Ga$_4$PN$_3$ (space group P$\bar{4}$3m)
functional: r2SCAN
remark: doubtful: it includes the strain energy of another functional's geometry
energy of mixing from GaP and GaN in the F-43m structure: 218.9 meV/atom

Ga2PN (space group P-4m2)
functional: CHGNet 0.3.0 (machine-learned potential)
energy of mixing from GaP and GaN in the F-43m structure: 215.3 meV/atom